Simulation summary

NpCl<sub>4</sub> (space group I4<sub>1</sub>/amd, #141), (110) face, 14.5-Å-thick slab by r2SCAN → magnetization M 0.60 Bohr magnetons per atom
Cu3NiO4 (space group Fmmm) by rev-vdW-DF2 → magnetization M 0.08 Bohr magnetons per atom
Mn<sub>3</sub>V<sub>3</sub>Si<sub>2</sub> (space group Pn-3m, #224) by r2SCAN-L (remark: doubtful) → magnetization M 0.30 Bohr magnetons per atom
Co<sub>8</sub>Au (space group I4/mmm, #139), (001) face, 5.3-Å-thick slab by HISS (remark: doubtful: the cells may be in different spin or electronic states, so their differences needn't come from the stated change) → magnetization M 1.79 Bohr magnetons per atom
Heusler DyPd2In by r2SCAN → magnetization M 1.23 Bohr magnetons per atom
wolframite-type FeVO<sub>4</sub>, (001) face, 7.1-Å-thick slab by TASK (remark: not the ground state) → magnetization M 0.83 Bohr magnetons per atom
LiErS<sub>2</sub> (space group R-3m, #166), (11-20) face, 3.9-Å-thick slab by PBEsol → magnetization M 0.75 Bohr magnetons per atom
V2TiO5 (space group Cmcm), (001) surface, 4.9 Å film by r2SCAN+D3(BJ)-ATM → magnetization M 0.50 Bohr magnetons per atom
double perovskite Ca<sub>2</sub>FeOsO<sub>6</sub>, (010) face, 5.5-Å-thick slab by r2SCAN (remark: doubtful: the run may have ended in a false, metastable or unconverged electronic or spin state) → magnetization M 0.80 Bohr magnetons per atom
ScFe4Si2 (space group P42/mnm), (001) surface, 9.3 Å film by mTASK → magnetization M 1.51 Bohr magnetons per atom
CaCoTeO5 (space group C2/c), (110) surface, 10.1 Å film by PBEsol → magnetization M 0.38 Bohr magnetons per atom
KUF<sub>6</sub> (space group R-3, #148), (11-20) face, 3.8-Å-thick slab by PBEsol → magnetization M 0.12 Bohr magnetons per atom
Ir2Ni10Cu3Au (space group Pmmm) by r2SCAN (remark: doubtful) → magnetization M 0.48 Bohr magnetons per atom
MnReIr<sub>8</sub> (space group P4/m, #83) by r2SCAN+SOC → magnetization M 0.34 Bohr magnetons per atom
FePt<sub>2</sub> (space group I4/mmm, #139), (001) face, 11.3-Å-thick slab by HSE06 → magnetization M 1.36 Bohr magnetons per atom
AlB2-type CrB<sub>2</sub>, (10-11) face, 3.9-Å-thick slab by TM → magnetization M 0.27 Bohr magnetons per atom
CoRh<sub>3</sub>Ni<sub>4</sub>Cu<sub>6</sub> (space group Pm, #6) by BEEF-vdW → magnetization M 0.41 Bohr magnetons per atom
CaMnCl4 (space group P2/m), two-dimensional structure, 1 layer thick by r2SCAN → magnetization M 0.83 Bohr magnetons per atom
Fe<sub>2</sub>Al (space group P-3m1, #164), (0001) face, 10.2-Å-thick slab by PBEsol → magnetization M 1.42 Bohr magnetons per atom
FeIr2Rh (space group I4/mmm) by LDA → magnetization M 0.69 Bohr magnetons per atom
Cr<sub>2</sub>ZrS<sub>4</sub>, (001)-oriented slab, approximately 11 Å thick, indexed in the ordered unit cell, with O on the outermost S sites by PBEsol → magnetization M 0.65 Bohr magnetons per atom
NiPt, (001)-oriented slab, ~8 Å thick by GAM → magnetization M 0.63 Bohr magnetons per atom
InMnGaF<sub>6</sub> (space group P312, #149), (11-20) face, 10.9-Å-thick slab by HISS → magnetization M 0.56 Bohr magnetons per atom
Ru<sub>3</sub>CoAl<sub>4</sub>, (100)-oriented slab, ~8 Å thick ({110} of the parent cubic lattice), outermost Al replaced by Ni by PBEsol (remark: doubtful) → magnetization M 0.01 Bohr magnetons per atom